First-principles data

(Ga, Nb)-codoped t-Hf₀.₅Zr₀.₅O₂ (P42/nmc) with dopants on 12.5% and 12.5% of cation sites, respectively, σ = 0, single SQS configuration, Hf₁₂Zr₁₂Ga₄Nb₄O₆₄ by HSE06 on r2SCAN+rVV10 geometries (remark: not checked against measurements; the tetragonal cell is distorted, and is tetragonal only on average) => calculated band gap (counting any defect levels) 4.6 eV